Calculated properties

| Formula | System | Functional | Remark | Result |
|---|---|---|---|---|
| zircon-type HfSiO4 | complex formed by oxygen-site nitrogen and oxygen-site nitrogen, charge 0, atom: N with 1 N at 1.53 Å, 1 Si at 1.73 Å and 2 Hf at 2.23 to 2.24 Å, part of the defect | r²SCAN ΔSCF | such values missed their lab check | N 1s XPS chemical shift vs. N on the O site (q = -1) 2.90 eV; N 1s BE shift due to initial-state effects, relative to the N-on-O defect at q = -1 2.81 eV; final-state relaxation contribution to the N 1s BE shift (reference: N on the O sublattice at charge -1) 0.09 eV |
| gaseous SiF | name: fluorosilylidyne radical | B2GP-PLYP-D3(BJ)//ωB97X-D3(BJ) | - | adiabatic ionization potential 7.34 eV; adiabatic EA 0.77 eV |
| layered hexagonal polymorph of GaN (kept unbuckled) containing 8.33% magnesium in its cation sublattice and 8.33% oxygen in its anion sublattice | stress-free, Ga44Mg4N44O4 SQS supercell, one configuration | DFT-LDA | not checked against measurements | unit-cell parameter a 3.299 Å; cell parameter c 4.613 Å |
| rock-salt MgO | complex formed by magnesium-site sodium and magnesium-site boron, charge 0, Cs symmetry, local vibrational mode: the 2nd highest of 4 | r²SCAN | its lab check passed, but had no case like this | vibrational frequency in the harmonic approximation 1093 cm^-1; harmonic local-mode frequency with boron-10 substituted for the defect's boron-11 atom 1132 cm^-1 |
| an isolated pair of neutral Mn and Kr atoms | lowest electronic state found, spin-unrestricted | scalar-relativistic r²SCAN | - | excess of α over β electrons at an interatomic distance of 2 Å 5; excess of α over β electrons at an interatomic distance of 2.2 Å 5; excess of α over β electrons at an interatomic distance of 2.4 Å 5; excess of α over β electrons at an interatomic distance of 2.6 Å 5; excess of α over β electrons at an interatomic distance of 2.8 Å 5; excess of α over β electrons at an interatomic distance of 3 Å 5 |
| gaseous PdO2 | name: palladium dioxide | r²SCAN-D4//ωB97X-D3(BJ) | not checked against measurements; a ground state's spin is unsure; not a one-electron transition, so may not be a spectrum's first strong band | EA_vert 2.97 eV |
| Si0.5Ge0.5(100)(2×1) with one H per dimer atom | etch step (*Si)2(*SiH)GeF + HF(g) → (*Si)(*SiH)GeF2 + *SiH (HF breaking the Ge-Si back bond), bonded neighbors of one Ge in the initial state: F (1.76 Å), Si (2.40 Å), Si (2.41 Å), Si (2.45 Å), lateral cell area 1.22 nm² | r²SCAN+rVV10 | one random arrangement of the alloy | r(Ge-F) at the TS, bond formed 2.03 Å; r(Si-H) at the TS, bond formed 1.87 Å; F-H separation at the saddle point (bond broken in the reaction) 1.11 Å; Ge-Si separation at the saddle point (bond broken in the reaction) 2.97 Å; lower-bound estimate of the imaginary harmonic frequency at the transition state 622 cm^-1 |
| Ge vacancy near the interface of pseudomorphic Si0.75Ge0.25 on Si(001) | 7.6 Å into Si0.75Ge0.25 from interface no. 1, site having 2 Ge and 2 Si atoms as bonding partners | TASK | one site in one model; the same calculation in HSE06 missed its lab check | disproportionation energy U_eff for 2 D^q → D^(q+1) + D^(q−1), q = +1 0.11 eV; disproportionation energy U_eff for 2 D^q → D^(q+1) + D^(q−1), q = 0 0.55 eV |